First-principles data

DFT-HSE06 predicts that cubic AuGeSb (F$\bar{4}$3m) (under uniaxial strain of +3% in the [110] direction, other dimensions fixed) has a calculated VBM–CBM gap of 0.00 eV.

DFT-HSE06 gives rhombohedral ordered AlAs$_{0.375}$Sb$_{0.625}$ (R3m) (R3m atomic arrangement with 38% mixed pairs) a crystal density of 4.055 g/cc, a mean NN distance of 2.551 Å, an a of 4.233 Å and a cell length c of 83.06 Å.

DFT-r2SCAN gives PdPtCu2O4 (P2/m) (-2% uniaxial strain along [001]) a density of states within about 0.2 eV of the Fermi energy of 0.696 states/eV per atom and a σ (uniaxial, tension positive) of -4.213 GPa.

DFT-PBEsol gives monoclinic CdSnAsSb (Cc) (+1% [001] uniaxial strain) a cell volume per atom of 31.1 Å3/atom.

PBEsol+D3(BJ) gives monoclinic K$_{2}$BaCd$_{2}$S$_{4}$ (C2/m) (remark: doubtful: it includes the strain energy of another functional's geometry) a formation energy of -1.21 eV per atom.

DFT-HSE06 gives monoclinic bismuth tungstate (C2/m) (-1% (100) biaxial strain) a calculated VBM–CBM gap of 3.07 eV.

PET-MAD-S 1.6 (machine-learned potential) predicts that tetragonal Sc$_{2}$AuIn (P4/mmm) has a Hill-averaged shear modulus G$_{H}$ of 31.24 GPa, an E$_{Hill}$ of 82.38 GPa, an elastic stiffness coefficient c$_{11}$ of 105.5 GPa, an elastic stiffness coefficient c$_{12}$ of 52.60 GPa, an elastic stiffness coefficient c$_{13}$ of 67.32 GPa and an elastic stiffness coefficient c$_{33}$ of 95.07 GPa.

DFT-r2SCAN predicts that Pb5S2SeTe2 (R-3m) has a formation energy of -0.59 eV per atom.

mBEEF predicts that orthorhombic Sr$_{2}$ZnPAs (Cmc2$_{1}$) has a hole effective mass (harmonic mean over directions) of 0.386 m_0.

DFT-HSE06 predicts that AlGeTaO6 (P42nm) (+1% uniaxial strain along [001]) has an average Poisson strain of -0.302 %.

DFT-PBEsol predicts that hcp Ru (P63/mmc) (+1.6% biaxial strain in the (0001) plane) has a lowest ω$_{opt}$(Γ) (< 0 if imaginary) of 201.7 cm-1.

DFT-PBEsol gives cubic CmSe$_{2}$ (Fm$\bar{3}$m) a bulk modulus B$_{0}$ of 64 GPa.